Simulation summary

- Mg$_4$TaPt$_5$ [P4/mmm, no. 123]: r2SCAN mean Bader basin volume (Mg) 5.1 Å³, mean Bader basin volume (Ta) 13.2 Å³, mean Bader basin volume (Pt) 24.5 Å³
- ordered Zr$_{0.25}$Ti$_{0.75}$Ir [P4/mmm, no. 123]: r2SCAN mean Bader basin volume (Zr) 12.7 Å³, mean Bader basin volume (Ti) 9.1 Å³, mean Bader basin volume (Ir) 21.3 Å³
- Sc2HfIr2 [P-3m1]: r2SCAN mean Bader basin volume (Sc) 11.6 Å³, mean Bader basin volume (Hf) 14.4 Å³, mean Bader basin volume (Ir) 30.4 Å³
- Cr$_4$WF$_{12}$ [I4/mmm, no. 139]: r2SCAN+U mean Bader basin volume (Cr) 11.6 Å³, mean Bader basin volume (W) 10.8 Å³, mean Bader basin volume (F) 14.3 Å³